DFT results

Crystal	Space group	Case	Method	Result
full-Heusler MnPd<sub>2</sub>Ge	-	-	r2SCAN	density of states within about 0.2 eV of the Fermi level 0.418 states/eV per atom; mean Fermi velocity 7.151 10⁵ m/s; spin polarisation near the Fermi level -4.05 %; largest spin moment on one atom 4.199 μB
Cu3AsTe4	P-43m	at 0.5 GPa	mBEEF	density of states within about 0.2 eV of the Fermi level 0.410 states/eV per atom
LaCoO3	Imma	on the lattice of LaAlO3	AM05	density of states within about 0.2 eV of the Fermi level 0.767 states/eV per atom; spin polarisation near the Fermi level -65.96 %; largest spin moment on one atom 1.051 μB
Ta<sub>3</sub>WCo<sub>2</sub>	Fmm2	(001) in-plane biaxial strain of +1.5%	LDA	density of states within about 0.2 eV of the Fermi level 0.868 states/eV per atom